Al5 As6 In2 P1 [Cm] by DFT-PBEsol -> calculated band gap E_g 0.94 eV
ordered Hf0.5Ti0.5O2(001) [C2/m], 13.0-Å-thick slab by DFT-PBE -> calculated band gap E_g 3.09 eV [experiment: Hf0.5Ti0.5O2 (orthorhombic, Pbcn): optical gap 3.42 eV (nanostructure, nanocrystalline sputtered film, allowed indirect transition, optical transmission)]